Q: What does DD-RSH-CAM give for an interstitial Ar atom (Ar_{i}) in cubic strontium titanate in Pm-3m, #221 (remark: the carriers may be the host's own; a lower state may be missing; the guest may have taken a host atom's site; this method missed its lab check)?
A: The lowest stable defect charge state is 0.00 e.

Task: estimate the DD-RSH-CAM result for an interstitial W atom (W_{i}) in luzonite-type Ga3AlAs4 (ordered alloy) (remark: a lower state may be missing; a further charge may be stable; this method missed its lab check).
Answer: lowest stable defect charge state 0.00 e